First-principles data

Task: estimate the vdW-DF-cx result for spinel MnFe2O4.
Answer: bulk modulus B 161 GPa
Experimentally, MnFe2O4 (Fd-3m) has a bulk modulus of 185 GPa (spinel).